First-principles data

## fluorinated monoclinic HfO2(001), with 7.6 bridging F per nm², N atom (bonded to 3 H, and to Hf of the surface; donating an H bond to O) of intact adsorbed NH3, coverage 0.95 per nm²
HSE06 ΔSCF on r2SCAN+rVV10 geometries results
remark: not checked against measurements; one of several forms of this termination; the surface is metastable, as it has a lower form
XPS chemical shift of N 1s vs. N bonded to 3 H in NH₃(g): 0.83 eV

## amorphous Si3N4 with 4.3 NH2 and 4.3 NH per nm², N atom (bonded to 2 C and Zr; one of 2 alike) of intact adsorbed ZrCp(NMe2)3, coverage 0.86 per nm²
HSE06 ΔSCF on r2SCAN+rVV10 geometries results
remark: not checked against measurements; one small patch, and a learned potential made the glass; the surface is metastable, as it has a lower form; partly dissociated, with a bond stretched by over 18%; a bond of the surface opens
nitrogen 1s core-level binding-energy shift relative to gas-phase CpZr(NMe2)3 N bonded to 2 C and Zr, averaged over 3 atoms: -0.45 eV

## bare amorphous InGaZnO₄ substrate, N atom (bonded to 2 C and Ta, and to Ga of the surface) of intact adsorbed Ta(NMe2)5, adsorbate coverage of 0.86 per nm²
r2SCAN ΔSCF on r2SCAN+rVV10 geometries results
remark: not checked against measurements; one small patch, and a learned potential made the glass; partly dissociated, with a bond stretched by over 18%; at best metastable, as a reacted form is lower; a bond of the surface opens
shift of the N 1s binding energy relative to N bonded to 2 C and Ta in gaseous Ta(NMe2)5, mean over 5 alike atoms: 1.31 eV
ΔBE_initial(N 1s) vs. N bonded to 2 C and Ta in gas-phase Ta(NMe2)5, 5-atom mean: 2.29 eV
screening part of the nitrogen 1s chemical shift, ref. N bound to 2 C and Ta in gaseous PDMAT, averaged over 5 such atoms: -0.98 eV